Calculated properties

Mg3CdO4 (Pmmm), +1.5% strain along the [100] axis, no transverse cell relaxation / r2SCAN+D3(BJ) / lowest optical-branch frequency at the BZ center (negative for an imaginary mode) 119.6 cm-1 / mean electronic dielectric constant ε∞ 3.573 / directionally averaged long-wavelength refractive index 1.890
infinite-layer SrCuO2 / r2SCAN / average DOS within approximately ±0.2 eV of the Fermi level 0.174 states/eV per atom / average Fermi velocity 6.893 10⁵ m/s
MoO3 (molybdenum trioxide) (P-421m) / HSE06 / formation enthalpy -1.87 eV per atom; vs experimental value: MoO3 (orthorhombic MoO3 type, Pnma): formation enthalpy -180.3 kcal/mol (298 K)
TaMo5 (Cmmm), 5 GPa / r2SCAN (remark: without LO-TO splitting) / highest Γ-point phonon frequency 283 cm-1
YInCu2O4 (R-3m), SL with (m, n) = (1, 1) / HSE06 / calculated band gap Eg 1.91 eV
V2IrC (R3m) / HSE06 / V/N 11.2 A^3/atom
ZnNi2Ga (Fm-3m) / PBEsol+DMFT / largest persistent d-electron local moment in the paramagnet 0.064 μ_B / maximum equal-time d-shell moment 0.939 μ_B / ratio of the quasiparticle effective mass to the band mass 1.268
La6TlIn3 (Pmm2) / PET-OMAD-S (machine-learned potential) / V/N 30.4 A^3/atom